Simulation summary

ordered Al0.5In0.5P0.5As0.25Sb0.25 in Pm, No. 6
functional: PET-OMat-S+D3(BJ) (machine-learned potential)
B0: 62 GPa